Simulation summary

HSE06 gives a complex of an Y dopant on a Zr site and an Al dopant on a Zr site in baddeleyite (zirconium oxide) (charge -1, spin 1/2, about C1 symmetry, nucleus: O with 3 Zr at 2.11 to 2.17 Å and 1 O at 2.18 Å, 2.18 Å from the atom with the most spin) (remark: this charge is never the stable one) a N_p↑ − N_p↓ in the atom's PAW sphere of 0.353 electrons. HSE06 gives a complex of a Li dopant on a Ga site and an Al dopant on a Ga site in beta-gallia (C2/m, no. 12) (charge 0, spin 1, on the Ga site with 4 O at a mean 1.84 Å and the Ga site with 6 O at a mean 2.00 Å, about C1 symmetry, nucleus: O with 2 Ga at 1.89 to 2.01 Å and 1 Li at 1.96 Å, with the most spin) a N_p↑ − N_p↓ in the atom's PAW sphere of 0.668 electrons. HSE06 predicts that a complex of a F dopant on an O site and a Ca dopant on a Hf site in monoclinic hafnium dioxide (charge 0, spin 1/2, on the O site with 3 Hf at a mean 2.08 Å, about C1 symmetry, nucleus: O with 1 O at 2.13 Å and 4 Hf at 2.21 to 2.34 Å, 2.13 Å from the atom with the most spin) (remark: this charge is never the stable one) has a N_p↑ − N_p↓ in the atom's PAW sphere of 0.304 electrons. HSE06 gives Co on Hf's site in HfZrO4 (Pc) (polar orthorhombic phase, Hf and Zr in alternate (001) planes, charge -2, spin 3/2, about C1 symmetry, nucleus: O with 2 Zr at 1.98 to 2.08 Å and 1 Co at 2.13 Å, 2.13 Å from the atom with the most spin, mean of 2 alike) a N_p↑ − N_p↓ in the atom's PAW sphere of 0.024 electrons. HSE06 predicts that a complex of an O dopant on a N site and a C dopant on a B site in c-boron nitride (charge -1, spin 1/2, about Cs symmetry, nucleus: O with 3 B at 1.46 to 1.52 Å, part of the defect, 2.1 Å from the atom with the most spin) has a N_p↑ − N_p↓ in the atom's PAW sphere of 0.043 electrons. HSE06 predicts that a complex of a N dopant on an O site and a Ga dopant on an Al site in theta-aluminium oxide (C2/m, no. 12) (charge 0, spin 1/2, on the Al site with 4 O at a mean 1.77 Å and the O site with 3 Al at a mean 1.79 Å, about C1 symmetry, nucleus: O with 3 Al at 1.76 to 1.88 Å, 2.9 Å from the atom with the most spin) has a N_p↑ − N_p↓ in the atom's PAW sphere of 0.017 electrons. HSE06 predicts that a complex of a N dopant on an O site and a N dopant on an O site in bixbyite indium sesquioxide (Ia-3, no. 206) (charge +2, spin 1, about C2 symmetry, nucleus: N with 1 N at 1.29 Å and 3 In at 2.25 to 2.47 Å, part of the defect and with the most spin, mean of 2 alike) has a N_p↑ − N_p↓ in the atom's PAW sphere of 0.531 electrons. HSE06 predicts that a complex of a Mg dopant on an Al site and a B dopant on an Al site in aluminum nitride (charge 0, spin 1/2, about Cs symmetry, nucleus: N with 4 Al at 1.88 to 1.89 Å, 2.9 Å from the atom with the most spin, mean of 2 alike) has a N_p↑ − N_p↓ in the atom's PAW sphere of 0.029 electrons. HSE06 predicts that a Ta dopant on a Ga site in gallium(III) nitride (charge +1, spin 1/2, about Cs symmetry, nucleus: N with 3 Ga at 1.97 to 1.98 Å and 1 Ta at 2.02 Å, 2.02 Å from the atom with the most spin) has a N_p↑ − N_p↓ in the atom's PAW sphere of 0.002 electrons. HSE06 gives a Sc dopant on a Hf site in hafnon (hafnium orthosilicate) (charge 0, spin 1/2, about C1 symmetry, nucleus: O with 1 Si at 1.65 Å and 2 Hf at 2.18 to 2.27 Å, 2.45 Å from the atom with the most spin) (remark: a lower, rearranged state exists) a N_p↑ − N_p↓ in the atom's PAW sphere of 0.174 electrons. HSE06 gives a Pd dopant on a Ge site in rutile germanium oxide (charge -1, spin 1/2, about C2h symmetry, nucleus: O with 2 Ge at 1.84 to 1.87 Å and 1 Pd at 1.97 Å, 1.97 Å from the atom with the most spin, mean of 2 alike) a N_p↑ − N_p↓ in the atom's PAW sphere of 0.007 electrons. HSE06 gives a W dopant on a Ti site in rutile titania (charge 0, spin 1, about Cs symmetry, nucleus: O with 1 W at 1.94 Å and 2 Ti at 1.96 to 2.06 Å, 2.06 Å from the atom with the most spin) a N_p↑ − N_p↓ in the atom's PAW sphere of -0.013 electrons. HSE06 gives a Fe dopant on an Y site in cubic yttrium(III) oxide (charge +2, spin 3/2, on the Y site with 6 O at a mean 2.28 Å, about S6 symmetry, nucleus: O with 1 Fe at 1.94 Å and 3 Y at 2.39 to 2.42 Å, 1.94 Å from the atom with the most spin, mean of 6 alike) a N_p↑ − N_p↓ in the atom's PAW sphere of -0.047 electrons. HSE06 gives a complex of a N dopant on an O site and a La dopant on a Zr site in zircon (ZrSiO4) (charge 0, spin 1, about Cs symmetry, nucleus: N with 1 Si at 1.79 Å, 1 Zr at 2.29 Å and 1 La at 2.67 Å, part of the defect and with the most spin) (remark: the ground state is unsure) a N_p↑ − N_p↓ in the atom's PAW sphere of 1.108 electrons.